First-principles data

DD-PBE0 on HSE06 geometries predicts that an Y-for-Hf substitution in monoclinic HfO₂ in P2₁/c (charge +1, spin 1, about C1 symmetry, nucleus: Y with 7 O at 2.17 to 2.36 Å, part of the defect, 2.36 Å from the atom with the most spin) (remark: a lower, rearranged state exists; the isotropic part lacks core polarization) has a ⁸⁹Y Fermi contact coupling a_iso of -0.65 MHz and an Y-89 axial HFCC b (A∥ = a_iso + 2b) of -0.84 MHz.

binary-encounter-Bethe (BEB) theory on Hartree-Fock orbitals with an ωB97M-V threshold gives gaseous MoH2F3 (name: trifluorodihydridomolybdenum) (remark: not checked against measurements; Hartree-Fock's electronic state may differ from DFT's) an electron-impact ionisation rate coefficient for Maxwellian electrons at kT = 2 eV of 7.3e-17 m³/s, an electron-impact ionisation rate coefficient for Maxwellian electrons at kT = 3 eV of 6.6e-16 m³/s, an electron-impact ionisation rate coefficient for Maxwellian electrons at kT = 5 eV of 5.3e-15 m³/s and an electron-impact ionisation rate coefficient for Maxwellian electrons at kT = 10 eV of 3.6e-14 m³/s.

HSE gives F on O's site next to a vacancy of Ga in β-Ga2O3 in C2/m (in its lowest form at each charge) (remark: not checked against measurements) a change in defect formation energy at -1.5% volumetric strain under hydrostatic deformation, charge state -2, Fermi level at the VBM of -19 meV, a change in defect formation energy at +1.5% volumetric strain under hydrostatic deformation, charge state -2, Fermi level at the VBM of -1 meV, a ΔE_form (-2% biaxial strain, (001) plane, q = -2, EF at VBM) of -375 meV, a ΔE_form (+2% biaxial strain, (001) plane, q = -2, EF at VBM) of 66 meV, a change in defect formation energy at -1% strain under uniaxial stress along [100], charge state -2, Fermi level at the VBM of 58 meV and a change in defect formation energy at +1% strain under uniaxial stress along [100], charge state -2, Fermi level at the VBM of -67 meV.

PBEsol ΔSCF on r2SCAN+rVV10 geometries predicts that a C atom (bonded to 2 H, C and S) of intact adsorbed EtSH on Ir(111) surface with a 1/4 ML (2×2) oxygen overlayer in fcc hollow sites (adsorbed at a surface density of 0.98 × 10¹⁴ per cm²) (remark: not checked against measurements) has a core-level C 1s binding-energy shift (relative to C bonded to 2 H, C and S in gaseous EtSH, after adding the adsorbate-free surface's work function) of -1.04 eV.

r2SCAN+rVV10 predicts that OsCp2 adsorbed on α-cristobalite SiO2(101) with 4.9 single silanols per nm² (not dissociated, surface concentration 0.61E14 cm-2) (remark: this method missed its lab check) has an adsorption energy, negative when adsorption is favourable of -0.85 eV.

LDA on PBEsol geometries gives randomly distributed substitutional Si on Mo sites in Mo in Im3̄m (N_defects/N_sites = 12.0/100) a g(EF), electronic density of states per atom at the Fermi level of 0.58 states/(eV atom).

r²SCAN gives the complex formed by a Sn-for-Ga substitution and a Li-for-Zn substitution in InGaZnO₄ in P2/m (cation-ordered structure, lowest-energy configuration for each charge state) (remark: not checked against measurements) an Ω_rel at q = 0 of 5.3 Å^3, a biaxial strain coefficient of the formation energy, (001) plane, tensile strain positive, charge state q = 0 of -49 meV/% and a strain coefficient of the formation energy for uniaxial stress along [100], tension positive, charge state q = 0 of -17 meV/%.

transition-state theory on HSE06-D3(BJ)//r2SCAN+rVV10 gives the reaction O-H* + O-GaMe2* → (O)2GaMe* + CH4 (later ligand exchange; following O-H* + GaMe3 → O-GaMe2* + CH4; the grafted Ga is bonded to one O and one OH of the surface) on rutile SnO₂(110), hydroxylated with 4.7 terminal OH/nm² and 4.7 bridging OH/nm² (lateral cell area of 1.29 nm²) (remark: r2SCAN+rVV10 missed its lab check on barriers; other bonds change too; sensitive to the slab's thickness) a base-10 logarithm of the barrier-crossing rate constant in s⁻¹ at 100 °C of -4.7, a base-10 logarithm of the barrier-crossing rate constant in s⁻¹ at 200 °C of -1.1, a base-10 logarithm of the barrier-crossing rate constant in s⁻¹ at 300 °C of 1.2 and a base-10 logarithm of the barrier-crossing rate constant in s⁻¹ at 400 °C of 2.8.

transition-state theory on HSE06-D3(BJ)//r2SCAN+rVV10 predicts that the reaction MoO2Cl2 → MoOCl* + O* + Cl* (in which further bonds part too, opening one of the surface's Si-Si bonds, with one of its O inserted into a bond of the surface) on silicon (100) surface, 2×1 dimer reconstruction, with one chlorine atom on each dimer atom (lateral cell area 1.18 nm², under 10 Pa of gas) (remark: r2SCAN+rVV10 missed its lab check on sticking probabilities; a lower path may exist; a structure isn't fully relaxed; its electronic state is in doubt; other bonds change too; the saddle may be that of another motion; with estimated vibrations) has a log10(k/s⁻¹) from the adsorbed state at 250 °C of 0.8.

RPBE predicts that Co on a lattice site in Ru (remark: the same calculation in PBEsol missed its lab check) has a relaxation volume ΔV_rel of -2.8 Å^3, a slope of the defect formation energy versus biaxial strain in the (001) plane (tensile positive) of 74 meV/% and a strain coefficient of the formation energy for uniaxial stress along [100], tension positive of 28 meV/%.

scalar-relativistic r2SCAN predicts that a neutral Ag atom interacting with a second neutral Ag atom in vacuum (lowest unrestricted SCF solution located) has a net unpaired electron count at an internuclear distance of 0.8 Å of 0.00, a net unpaired electron count at an internuclear distance of 0.9 Å of 0.00, a net unpaired electron count at an internuclear distance of 1 Å of 4, a net unpaired electron count at an internuclear distance of 1.1 Å of 2, a net unpaired electron count at an internuclear distance of 1.2 Å of 2 and a net unpaired electron count at an internuclear distance of 1.3 Å of 0.00.

HSE06 on r2SCAN+rVV10 geometries predicts that yttrium-doped wurtzite Al₀.₈₃Sc₀.₁₇N (12.5% of cation sites) (zero pressure, single Al₃₄Sc₈Y₆N₄₈ SQS realization, uniform (no nucleation or domain walls) switching through the layered hexagonal structure) has a calculated bandgap energy (at the transition state) of 2.91 eV.

r2SCAN+rVV10 gives an MFM capacitor at 0 V (ferroelectric: tetragonal P4mm PbTiO₃ (001), both electrodes: Pt (001)) (17 cation planes thick, ending in PbO, fcc Pt strained to fit the film, abrupt single-domain model, with Ca in place of all the outermost cations at its top interface, polarized toward the top interface) (remark: the same calculation in HSE06 missed its lab check; carriers spilled into the film in r2SCAN+rVV10, so barriers and fields reflect a pinned band edge, not the interface) an electron barrier Φe at the interface with negative bound polarization charge of 1.05 eV, an n-type Schottky barrier with polarisation pointing towards the interface of -0.37 eV, a p-type Schottky barrier with polarisation pointing away from the interface of 0.90 eV and a hole injection barrier at the electrode to which the polarization points of 2.32 eV.

HSE gives the complex formed by an O vacancy and a C-for-O substitution in m-ZrO₂ (charge +1, spin 1/2, on the O site with 4 Zr at a mean 2.21 Å and the O site with 3 Zr at a mean 2.09 Å, about C1 symmetry, nucleus: Zr with 5 O at 2.05 to 2.18 Å and 1 C at 2.18 Å, 2.18 Å from the atom with the most spin) (remark: this charge is never the stable one; the isotropic part is numerically unsure by about 3 MHz; the isotropic part lacks core polarization) a ⁹¹Zr isotropic hyperfine coupling constant of -15.9 MHz.

HSE06 on r2SCAN+rVV10 geometries predicts that t-ZrO₂:Nd (P42/nmc) with 18.8% Nd on the cation sublattice and 4.69% charge-compensating V_O on the O sublattice (zero external stress, random alloy modelled by one Zr₂₆Nd₆O₆₁ SQS) (remark: the same calculation in r2SCAN+rVV10 missed its lab check; the tetragonal cell is distorted, and is tetragonal only on average; nearer to cubic than to tetragonal) has a ΔE relative to the monoclinic phase of -68.3 meV per formula unit.

r2SCAN+rVV10 gives Co substituting for Si at the coincidence interface of Si-terminated CoSi2(111) with two sheets of graphene (substituting on the most compressed Si site, one antisite atom per 1.10 nm², matched at 3:7 surface cells, rotated by 10.9°, graphene strained by 0.1% and 0.1%) (remark: not checked against measurements; an idealized interface, with no sites tried inside the graphene; the antisite atom relaxes over 1 Å off that site) an E_seg relative to a substitutional site in bulk CoSi₂ (negative if bound) of -0.04 eV.

ωB97X-D3(BJ) predicts that the reactant complex of the gas-phase abstraction Ru(EtCp)2 + H → Ru(cyclo[C(CHCH3)CHCHCHCH])(EtCp) + H2 (doublet) has a ΔS with respect to the free reactants at 298 K and 1 bar of -60.6 J/(mol K), a Hirshfeld charge of the first reactant fragment of -0.03 e and a fragment spin population of reactant 1 of 0.04.

HSE06 on r2SCAN+rVV10 geometries predicts that Bi-doped orthorhombic Pbcn HfO₂ with 6.25% of cation sites doped and charge-compensating O vacancies on 1.56% of O sites (zero external stress, random alloy modelled by one Hf₃₀Bi₂O₆₃ SQS) (remark: not checked against measurements) has a calculated bandgap energy (counting any defect levels) of 4.20 eV.

r2SCAN+rVV10 gives pyridine adsorbed on amorphous Al2O3 with 7.2 F per nm² (not dissociated, surface concentration 0.90E14 cm-2) (remark: one small patch, and a learned potential made the glass; the surface is metastable, as it has a lower form) a Bader charge on the adsorbate (net, positive for electron loss) of 0.06 e and a vacuum energy level shift on adsorption of -1.62 eV.

r2SCAN+rVV10//rev-vdW-DF2 predicts that *MoNF + *H → *MoN + *HF over Mo/N-terminated β-phase Mo₂N(001) (remark: this method puts whole depositions too far uphill) has an energy change of the surface reaction, each species adsorbed on its own of 2.27 eV.

HSE06 on r2SCAN geometries predicts that an In atom (bonded to 5 O; 3.83 Å from the defect) at an O vacancy (charge 0; the missing O was bonded to 3 In and 1 Zn; nearest metals Zn at 1.5 Å, In at 2.0 Å, In at 2.4 Å, In at 2.7 Å and In at 3.4 Å) in amorphous In-Ga-Zn-O (In:Ga:Zn = 3:1:2) (remark: such values missed their lab check, which had only other elements; a learned potential made the glass; includes a lasting rearrangement of the glass) has a ¹¹⁵In quadrupolar coupling constant C_Q of -185 MHz.

transition-state theory on r2SCAN+rVV10 gives (cyclopentadienyl)tris(dimethylamido)hafnium adsorbed on a full inhibitor layer of ethanol (bound by EtOH → C2H5O* + ½ H2; 4.7 per nm²) on bare Cu(111) (1.48 nm² cell, gas at 10 Pa) (remark: not checked against measurements; with estimated vibrations) a common logarithm of the fraction of sites occupied by the intact molecule at equilibrium at 250 °C, disregarding reactions of -10.6.

ωB97M-V/SMD//B3LYP-D4 predicts that Ge–H bond cleavage by H2O in the GeH(SiH₃)(OH)–H cluster model of SiGe in aqueous solution (direct mechanism in pure water, no adduct, 3 extra explicit H2O) (remark: this method missed its lab check; ωB97M-V's barriers for Ge and SiGe are far above those from measured etch rates) has a gas-phase electronic energy component of the Gibbs free energy of activation at 25 °C of 148.6 kJ/mol, a continuum solvation contribution to the Gibbs energy of activation at 25 °C of -21.2 kJ/mol, a zero-point vibrational energy (ZPVE) contribution to the Gibbs energy of activation at 25 °C of -8.5 kJ/mol, a thermal enthalpy contribution to the Gibbs free energy of activation at 25 °C of -1.3 kJ/mol and a −TΔ‡S (25 °C) of 44.1 kJ/mol.

rev-vdW-DF2 on r2SCAN+rVV10 geometries predicts that the reaction Si-H + NH3 → Si-NH2 + H2 of one molecule with one Si-H bond in amorphous SiC:H dielectric whose H atomic fraction is 42% (represented by Si₄₀C₄₄H₆₀) (at one 1.49 Å bond picked as typical, with the attacked Si bonded to 1 H, 2 C and 1 Si, and the leaving H to 1 Si) (remark: barely checked against measurements; the glass is a bond-switching model; probably about 0.2 eV too low, to judge by coupled cluster on molecules) has a TS energy (relative to the isolated molecule and bare glass) of 1.87 eV and a reaction barrier measured from the molecule's most stable state beside the bond of 1.91 eV.

r2SCAN+rVV10 predicts that the reaction butanal → C4H8O* (in which the surface's Si-N bond parts) on amorphous Si3N4 with 4.3 NH2 and 4.3 NH per nm² (1.16 nm² cell) (remark: one patch of a glass that a learned potential made; the slab has a lower form) has a transition-state Bader charge of the reacting Si atom of 3.17 e, a transition-state Bader charge of the reacting N atom of -1.68 e, a transition-state Bader charge of the reacting C atom of 0.98 e and a transition-state Bader charge of the reacting O atom of -1.27 e.

rev-vdW-DF2 gives the adsorbate cyclo[CH₂CH₂CH₂CH₂CHCH] on a TiN(100) slab with N and Ti both in the terminating layer a change in zero-point energy upon adsorption of 0.01 eV, a Bader charge on the adsorbate (net) of -0.06 e, an adsorption-induced work function shift Δφ for a surface area of 1.07 nm² per adsorbate of -0.34 eV and a highest adsorbate normal-mode frequency (harmonic approximation) of 3058 cm^-1.

HSE06 on r2SCAN geometries predicts that an O atom (bonded to 1 In and 2 Ga at 1.79 to 2.06 Å) in amorphous In-Ga oxide (In:Ga = 1:1) (defect-free, quenched sample 2) (remark: such values missed their lab check; a learned potential made the glass) has a ¹⁷O quadrupole coupling constant (C_Q) of 5.12 MHz.

r2SCAN with spin–orbit coupling + Boltzmann transport with a constant relaxation time predicts that YPb3 in Pm-3m (r2SCAN structure) (remark: the same calculation in r2SCAN missed its lab check on Hall coefficients for a constant mean free path) has a 295 K ordinary Hall coeff. (low field, − for electrons, + for holes) of 4.55 ×10⁻¹⁰ m³/C.

PBEsol + a wind-force scattering model predicts that the hop of a single Pt impurity into an adjacent Rh vacancy in Rh in Fm3̄m (d = 2.69 Å, Δ(x, y, z) = (0, 0.5, 0.5) in fractional coordinates) (remark: the same calculation in r2SCAN missed its lab check; the calculated sign isn't robust; its sign is often wrong in transition metals) has an electromigration wind-force coefficient K, Z*_wind × ρ, with j parallel to the jump vector (negative = force in the direction of electron flow) of -17 μΩ cm.

r²SCAN predicts that the complex formed by a native O interstitial and H at an interstitial site in ordered Hf₀.₅Zr₀.₅O₂ in Pc (polar orthorhombic phase, Hf and Zr in alternate (001) planes, charge -3, C1 symmetry, atom: the defect's O, with 2 Zr, 1 Hf, 4 O and 1 H as neighbours) has a largest wavenumber from the one-atom partial Hessian (rest of the lattice frozen) of 654 cm^-1, a second-highest vibrational wavenumber from the single-atom partial Hessian (all other atoms frozen) of 575 cm^-1 and an Einstein wavenumber along the softest principal axis (all other atoms fixed) of 454 cm^-1.

r2SCAN+rVV10 gives a C atom (bonded to H, N and 2 C; one of 2 alike) of gaseous diisopropylamine (HNiPr2) (in the isolated-molecule limit) a C–H bond length of 1.10 Å, a C–N bond length of 1.46 Å and a C-C bond distance of 1.52 Å.

HSE06 on r2SCAN+rVV10 geometries gives Nd-substituted polar orthorhombic Hf₀.₅Zr₀.₅O₂ with Nd on 12.5% of cation sites and 3.12% of the O sites vacant to compensate it (stress-free, one Hf₁₄Zr₁₄Nd₄O₆₂ SQS, homogeneous ferroelectric reversal, oxygen shifting across the cation planes via the Pbcm phase) (remark: not checked against measurements) an energy barrier for polarization reversal of 185.2 meV per formula unit.